Simulation summary

At the DFT (r2SCAN) level, orthorhombic GeNi (Pnma, no. 62) (structure type MnP, lattice parameters b < a < c, [010] tensile test under uniaxial stress conditions) shows a length of the most stretched Ni–Ni bond at 0% tensile strain of 2.817 Å, a length of the most stretched Ni–Ni bond at 1% tensile strain of 2.827 Å, a length of the most stretched Ni–Ni bond at 2.5% tensile strain of 2.844 Å, a length of the most stretched Ni–Ni bond at 5% tensile strain of 2.875 Å, a length of the most stretched Ni–Ni bond at 7.5% tensile strain of 2.908 Å and a length of the most stretched Ni–Ni bond at 8.8% tensile strain of 2.928 Å.